1. SiO2 on the polar faces of 4H-SiC, C atom (bonded to 3 Si at 1.79 to 1.80 Å; 2.4 Å from the defect's centre; 1.0 Å into the 4H-SiC from the interface at the Si face (0001) of 4H-SiC) at a Si vacancy with added 2 H (charge -1; spin moment 1 μB; 3.4 Å into the 4H-SiC from the interface at the Si face (0001) of 4H-SiC) in a stack: HSE06 ΔSCF (remark: atoms' shifts narrowly missed their lab check; one small model of the interface; the mean of any spin-split line) C 1s core-level shift (CLS) referenced to the average binding energy inside the 4H-SiC with the defect absent -1.94 eV
2. bimolecular oxidative-addition reaction between MoBr₄(g) and CH₃OH(g) producing MoH(CH₃O)Br₄(g): CCSD(T)//ωB97X-D3(BJ) (remark: the same calculation in ωB97M-V missed its lab check on transition metals' reaction enthalpies) ΔrH(298 K) 89.2 kJ/mol